parallel bilayer of GaSe-type InS on SnSe2 in AbC CaaC stacking, stacking order: bottom → top, anions: uppercase, in-plane lattices: strained to match; HSE06-D3(BJ) on r2SCAN+rVV10 geometries (remark: not checked against measurements); ΔV (top vacuum − bottom vacuum) 12.0 mV
iridium (100) substrate carrying an adsorbed layer of atomic fluorine, simulation cell of 1.19 nm² in the surface plane; optB88-vdW//rev-vdW-DF2; average formation energy per adsorbate at a coverage of 15.9 nm⁻², relative to gas-phase F2 -2.29 eV; average formation energy per adsorbate at a coverage of 18.5 nm⁻², relative to gas-phase F2 -2.03 eV; average formation energy per adsorbate at a coverage of 21.0 nm⁻², relative to gas-phase F2 -1.72 eV